Within r²SCAN, A15 Nb₃Ge ((111)-plane biaxial strain: -1%) (remark: doubtful: the cells may differ in a second way, such as a distortion that only some of them made, so their differences needn't come from the stated change) is found to have a min. Ge–1NN distance of 2.867 Å, a maximum first-shell Ge–neighbour separation r_max of 2.872 Å and a lattice strain Δd/d0 of the (111) planes of 1.316 %.
rhombohedral MnBr₃ (R3̄, no. 148) ((101̄0)-layered antiferromagnetic order) was studied in r2SCAN+rVV10, where its largest atomic spin magnetic moment equals 3.869 Bohr magnetons and its total energy relative to the ferromagnetically initialized calculation equals -82.66 meV per Mn atom.
tetragonal HfZr₂NbS₈ (I4/mmm, no. 139) was studied in MACE-MPA-0 (machine-learned potential), where its Hill shear modulus equals 12.97 GPa, its Young's modulus E in the Hill approximation equals 37.35 GPa, its elastic stiffness coefficient c11 equals 163.6 GPa, its elastic stiffness coefficient c12 equals 73.97 GPa, its elastic stiffness coefficient c13 equals 73.67 GPa and its elastic stiffness coefficient c33 equals 161.8 GPa.
Within r2SCAN+rVV10, rhombohedral CsLuCl₂Br₂ (R3m, no. 160) (P = 1.5 GPa) (remark: doubtful) is found to have a me* of 1.59 m_e.
orthorhombic Ni₅In (Cmmm, no. 65) (without spin polarization) was studied in WC, where its DOS within ~0.4 eV of EF equals 1.647 states/eV per atom.
tetragonal SbOBr (P4/nmm, no. 129) was studied in B1WC, where its calculated Eg equals 2.45 eV.
Sr2CoZnO2Te2 (P3m1) was studied in PBEsol, where its net magnetic moment μ equals 0.32 μB/atom.
monoclinic TiAu₂Ag₆ (C2/m, no. 12) was studied in HSE06, where its average volume per atom equals 17.4 Å^3/atom.